Compound & Space group & Case & Theory & Remark & Static ε$_r$ & experimental value \\
\hline
K2BeGeTe4 & I-4 & +3% biaxial strain in the (001) plane, other dimensions held & DFT-r2SCAN & - & 14.5 & - \\
Lu2BiSbO6 & R3 & -1% biaxial strain in the (0001) plane & DFT-PBEsol & - & 18.1 & - \\
RbCsSc$_2$Se$_4$ & P-6m2 & in the RbCsSc$_2$S$_4$ lattice & DFT-PBEsol & - & 13.4 & - \\
Mg$_2$Cd$_3$S$_5$ & Imm2 & - & DFT-PBEsol & - & 8.3 & - \\
MgTiSe3 & R-3 & - & DFT-PBEsol & doubtful & 66.3 & - \\
Be$_4$Si$_3$CN$_8$ & C2 & - & DFT-r2SCAN & - & 8.6 & - \\
Na2ThP2 & P-3m1 & +1.5% uniaxial strain along [0001] & DFT-PBEsol & - & 21.8 & - \\
Ac2O3 & P-3m1 & - & DFT-PBEsol & - & 24.6 & - \\
Ag$_2$ZnSiSe$_3$S & P1 & - & DFT-PBEsol & doubtful & 10.9 & - \\
hexagonal LiO & - & +2% isotropic strain within the (11-20) plane & DFT-r2SCAN & - & 9.6 & - \\
Zn$_2$Ga$_3$ScO$_8$ & R-3m & in the Zn$_2$Ga$_3$AlO$_8$ lattice & DFT-r2SCAN & - & 10.4 & - \\
AgCNS & R3m & +0.5% uniaxial strain along [1-100] & DFT-PBEsol & - & 5.7 & - \\
H$_4$PbNCl$_3$ & R3 & - & DFT-r2SCAN & - & 16.3 & - \\
MgSnF$_6$ & Fm-3m & at 16 GPa & DFT-PBEsol & - & 5.5 & - \\
Ba$_2$HfPtO$_6$ & Fm-3m & - & r2SCAN+D3(BJ)-ATM & - & 18.4 & - \\
6H-ZnS & P63mc & - & DFT-PBEsol & - & 8.9 & ZnS (phase not stated): static permittivity 8.3 (bulk value) \\
SnGe$_3$Si$_2$N$_8$ & R-3m & - & DFT-PBEsol & doubtful & 16.6 & - \\
NaCl & P63/mmc & - & DFT-PBEsol & - & 4.4 & NaCl (phase not stated): static permittivity 5.9 (at 3 GHz) \\
NaCu$_2$PSe$_3$S & Cm & - & DFT-PBEsol & doubtful & 11.7 & - \\
KHI$_2$ & I4/mcm & - & DFT-PBEsol & - & 8.9 & - \\
Al$_5$N$_3$O$_3$ & Pmm2 & - & r2SCAN+D3(BJ) & - & 6.7 & - \\
Cd$_3$ZnSeTe$_3$ & Cm & - & DFT-r2SCAN & doubtful & 10.9 & - \\
K$_2$FCl & R-3m & - & DFT-PBEsol & - & 6.1 & - \\
Cs2AuAs & Cmcm & - & DFT-r2SCAN & doubtful & 12.9 & - \\
tialite (Al$_2$TiO$_5$) & - & uniaxial [010] strain of +2.4% & DFT-PBEsol & - & 15.4 & - \\
Sr$_6$GeO$_8$ & Fm-3m & - & DFT-PBEsol & - & 15.3 & - \\
B$_5$N$_4$P & I-4 & - & DFT-PBEsol & - & 8.0 & - \\
Rb$_2$SnTeO$_6$ & R3 & - & DFT-r2SCAN & - & 7.3 & - \\
KBi$_2$NbO$_6$ & C2/m & - & DFT-PBEsol & - & 38.0 & - \\
BaYSe$_2$F & P4/mmm & -1% isotropic strain within the (001) plane & DFT-PBEsol & - & 30.6 & - \\
MgSe & R3m & +2% uniaxial strain along [1-100] & DFT-PBEsol & - & 7.4 & - \\
Cs2Ca2PAs & P4mm & - & DFT-r2SCAN & - & 11.4 & - \\